Calculated properties

PBEsol run on BaCuTe2 (P4/nmm) finished: volume = 29 Å³/atom
r2SCAN run on YPtNi (P-62m) finished: volume = 17 Å³/atom